- NiAs-type NbS, (11-20) slab, film thickness 6.5 Å: HSE06 (remark: doubtful: it includes the strain energy of another functional's geometry) surface energy 0.98 J m-2
- Ni2Pd2PtFe5 (P4mm, #99), Pb substituting for Pd (site 1 of 2), 25% Pb-doped: r²SCAN average DOS within approximately ±0.4 eV of the Fermi level 0.669 states/eV per atom, spin polarisation in the vicinity of the Fermi level -56.20 %, total spin magnetic moment of the cell 34.61 Bohr magnetons, highest spin magnetic moment among all atomic sites 3.233 Bohr magnetons
- Ti5NbC6 (P-3m1, #164), W substituting for Ti (site 1 of 3), 1 out of 20: r²SCAN average DOS within approximately ±0.4 eV of the Fermi level 0.239 states/eV per atom
- CaAs2 (Pnma, #62), (0 1 0) slab, film thickness 3.8 Å: r²SCAN IP 4.70 eV
- NbAlSr2O6 (Fm-3m, #225), In substituting for Sr, 1 out of 8: PBEsol ΔE_sub 5.86 eV
- Hf3TiPd2 (P4mm), neutral Pd vacancy (13-fold site), 24-atom cell: r²SCAN average DOS within approximately ±0.4 eV of the Fermi level 0.757 states/eV per atom
- Al6FeSi2 (P-62m, #189): PBEsol lowest zone-centre optic mode frequency (negative when imaginary) 147.1 1/cm
- Ti3WSi8 (C222): revTPSS average DOS within approximately ±0.4 eV of the Fermi level 0.338 states/eV per atom